First-principles data

| crystal | symmetry | method | result | lab value |
|---|---|---|---|---|
| monoclinic LiCo2(PO4)2 | C2, No. 5 | r2SCAN+U | calculated density 3.04 g/cm³; energy relative to competing phases 52 meV/atom | - |
| orthorhombic CaAgAs | Pnma, No. 62 | DFT-PBE | calculated density 5.64 g/cm³; energy relative to competing phases 15 meV/atom; crystal binding energy relative to isolated atoms 3.25 eV atom⁻¹; DOS at the Fermi level 0.006 per eV per atom | - |
| NaBaVO4 | P-3m1 | r2SCAN+U | calculated density 4.14 g/cm³ | - |
| monoclinic Np2Zr3Si4 | P21/c, No. 14 | DFT-r2SCAN | calculated density 7.77 g/cm³; energy relative to competing phases -33 meV/atom; crystal binding energy relative to isolated atoms 5.76 eV atom⁻¹; DOS at the Fermi level 0.68 per eV per atom | - |
| tetragonal BaCdSnTe4 | I-4, No. 82 | DFT-r2SCAN | calculated density 5.29 g/cm³; energy relative to competing phases 28 meV/atom; crystal binding energy relative to isolated atoms 3.05 eV atom⁻¹ | - |
| rhombohedral Sr2MnWO6 | R-3, No. 148 | r2SCAN+U | calculated density 6.86 g/cm³ | Sr2MnWO6 (cubic, (NH4)3FeF6 type, Fm-3m): density 6.59 g/cm³ (calculated from lattice constant) |
| FeRh2O5H | P-3m1 | r2SCAN+rVV10 | calculated density 6.35 g/cm³; energy relative to competing phases 60 meV/atom; crystal binding energy relative to isolated atoms 4.84 eV atom⁻¹ | - |
| cubic Hf4Ir7Si6 | Im-3m, No. 229 | DFT-PBE | calculated density 14.05 g/cm³; crystal binding energy relative to isolated atoms 7.10 eV atom⁻¹; DOS at the Fermi level 0.21 per eV per atom | - |
| RbTaO3 | Pm-3m | r2SCAN+rVV10 | calculated density 8.01 g/cm³; crystal binding energy relative to isolated atoms 6.41 eV atom⁻¹ | - |
| Na2LiBO3 | P21/m | DFT-r2SCAN | calculated density 2.44 g/cm³; energy relative to competing phases 21 meV/atom; crystal binding energy relative to isolated atoms 4.86 eV atom⁻¹ | - |
| rhombohedral CrMoO3 | R-3, No. 148 | r2SCAN+rVV10 | calculated density 6.41 g/cm³; energy relative to competing phases 36 meV/atom; crystal binding energy relative to isolated atoms 5.84 eV atom⁻¹ | - |
| MnF3 | I41/a | r2SCAN+U | calculated density 2.65 g/cm³; energy relative to competing phases 20 meV/atom | MnF3 (triclinic, distorted rhombohedral, P-1): density 3.66 g/cm³ (powder, X-ray diffraction) |
| tetragonal V3O4 | I41/amd, No. 141 | r2SCAN+U | calculated density 4.77 g/cm³; energy relative to competing phases -9 meV/atom | - |
| monoclinic Ba3AgCoFeO8 | Cm, No. 8 | r2SCAN+U | calculated density 5.81 g/cm³ | - |
| tetragonal BaAl2Si2 | I4/mmm, No. 139 | DFT-r2SCAN | calculated density 3.57 g/cm³; energy relative to competing phases 12 meV/atom; crystal binding energy relative to isolated atoms 4.07 eV atom⁻¹; DOS at the Fermi level 0.19 per eV per atom | - |
| monoclinic mercuric selenide | C2/c, No. 15 | optB86b-vdW | calculated density 8.62 g/cm³ | HgSe (sphalerite, F-43m): density 8.25 g/cm³ |